At the rev-vdW-DF2 level, O adatom layer on the (111) face of copper (A = 0.9 nm²) (remark: the surface itself rearranges; at best metastable in rev-vdW-DF2; lies above a mixture of thinner and denser layers in rev-vdW-DF2; may be far too high, as forms that rebuild the surface were set aside) shows a WF at 11.1 per nm² of 6.61 eV and a Bader net charge per adsorbed species (mean) at 11.1/nm² of -0.89 e. According to HSE06 on r2SCAN geometries, a Ga atom (neighbours O at 1.84, 1.85 and 1.87 Å; nearest metal Zn at 2.58 Å; 1.48 Å from the defect) with the most spin in its sphere at an O vacancy (charge +1; the missing O was bonded to 2 Ga and 1 Zn; nearest metals Ga at 1.5 Å, Ga at 2.0 Å, Zn at 2.1 Å, Ga at 3.3 Å and Ga at 3.4 Å) in amorphous gallium zinc oxide with an atomic Ga:Zn ratio of 1:1 (remark: a learned potential made the glass; this form is never the stable one in HSE06) has a s-orbital spin population in the atom's PAW sphere of 0.078 electrons, an α minus β p-electron population in the atom's PAW sphere of 0.118 electrons and a net spin of d character in the atom's projector augmented-wave sphere of 0.017 electrons. At the a collision-limit estimate on CCSD(T)//PBE0-D3(BJ) level, the gas-phase reaction SiEtF3 → SiF3 + Et (remark: not checked against measurements) shows a log10 k_∞ (s⁻¹), upper bound, 200 °C of -25.5, a log10 k_∞ (s⁻¹), upper bound, 300 °C of -17.6 and a log10 k_∞ (s⁻¹), upper bound, 400 °C of -12.1. According to DFT (r2SCAN), substitutional boron on the silicon site complexed with substitutional aluminum on the silicon site in 4H-carborundum [P6_3mc] (4H polytype, charge -1, Cs symmetry, local vibrational mode: the 3rd highest of 3, mostly of atoms other than the defect's B, in a phonon gap) (remark: its lab check passed, but had no case like this) has a ¹²C→¹³C isotope shift of the harmonic frequency for one C atom 1.60 Å from the defect's B of -13.9 cm^-1. At the rev-vdW-DF2 level, the Ir(111) slab with a single Mn-for-Ir substitution at 2.2 Å depth shows a Mn z-coordinate relative to the top atoms of the clean slab (positive towards vacuum) of -2.17 angstrom, a Mn off-centering distance of 0.01 angstrom, a Mn–Ir NN distance of 2.64 angstrom, a Bader charge on Mn of 0.84 e, a change in the slab's magnetic moment of 2.2 μB and a greatest distance moved by a host atom of 0.05 angstrom. According to transition-state theory on RPBE//r2SCAN+rVV10, the etch step *ReO + *O → ReO2(g) (the Re is an adatom, and takes O from the terrace) on Re(0001) with 3.8×10¹⁴ cm⁻² O adsorbed on the terrace (cell area 1.05 nm²) (remark: not checked against measurements; the products lie above the transition state) has a log10 of the barrier-crossing rate constant in s⁻¹ at 25 °C of 2.2, a log10 of the barrier-crossing rate constant in s⁻¹ at 250 °C of 6.5 and a log10 of the barrier-crossing rate constant in s⁻¹ at 600 °C of 8.8. According to PBEsol + transition-state theory with r2SCAN vibrations, Pd2Al3 [P-3m1] (0.2 at.% excess Al) (remark: the same calculation in r2SCAN missed its lab check on diffusion in compounds; a lower path may exist) has an E_a(Al, ∥ c, 300 °C) for net transport, non-tracer of 0.67 eV, a log₁₀ of the c-axis Al diffusivity for net mass transport (not the tracer diffusivity) in cm²/s at 100 °C of -11.9, a log₁₀ of the c-axis Al diffusivity for net mass transport (not the tracer diffusivity) in cm²/s at 300 °C of -8.6 and a log₁₀ of the c-axis Al diffusivity for net mass transport (not the tracer diffusivity) in cm²/s at 400 °C of -7.7. At the RPBE + harmonic transition-state theory on rescaled rev-vdW-DF2 geometries and vibrations level, near-surface O diffusion into the Si-terminated TaSi2(10-12) slab (1.0 oxygen atoms nm⁻², surface to subsurface (depth ≤ 2.15 Å), most stable site in each region) (remark: not checked against measurements; a lower route may have been missed) shows a common logarithm of the first-order rate constant (s⁻¹) at 200 °C of -21.7, a common logarithm of the first-order rate constant (s⁻¹) at 300 °C of -15.6 and a common logarithm of the first-order rate constant (s⁻¹) at 400 °C of -11.4. According to ωB97M-V/C-PCM//B3LYP-D4, the aqueous cleavage of the Ge-O bond of Ge(OH)3-OSiH3 (a cluster model of SiGe's oxide) by acetic acid (microsolvated by 3 extra waters, 1 mol/L etchant, associative route) (remark: this method missed its lab check; in ωB97M-V/SMD it lies below a neighboring minimum, so is no barrier from that side) has a relative Gibbs energy of TS1 (Ge-O bond forming and H transfer, 25 °C, separated reactants taken as zero) of 37.9 kJ mol⁻¹. According to RPBE at r2SCAN's lattice, hydrogen at an interstitial site in cubic yttrium(III) oxide [Ia-3] (charge -1, C3 symmetry, local vibrational mode: the 2nd highest of 2) has a vibrational frequency in the harmonic approximation of 971 cm^-1. According to hybrid DFT (HSE06), an O vacancy near the interface of monoclinic HfO2(001) on amorphous SiO2 (a-SiO2 side, 0.6 Å from interface 1, local coordination 1 Hf + 1 Si) (remark: one site in one model; this method missed its lab check; includes rebonding) has a vertical trap level, charge -1 to 0, above the monoclinic HfO2 valence band edge of 4.45 eV, a reorganization energy in the final charge state, q = -1 → 0 of 1.09 eV and a mass-weighted structural difference between the equilibrium geometries in charge states 0 and -1 of 8.0 amu^½ Å. According to optB88-vdW on rev-vdW-DF2 geometries, an ordered monolayer of the phosphonic acid C10H6F17O3P (R-PO(OH)2 → RPO3H* + H*, R = 1H,1H,2H,2H-perfluorodecyl, H* on a surface anion) on bare (111)-oriented Cu2O surface (2.15 molecules per square nanometre, with 2 in the computational cell) (remark: not checked against measurements; a non-stoichiometric surface may be more stable; a proton has passed between the heads, so the equation gives their average form; includes a rearrangement of the surface) has an average reaction energy per adsorbate (uncoated surface and gas as reference, negative = favourable) of -3.40 eV.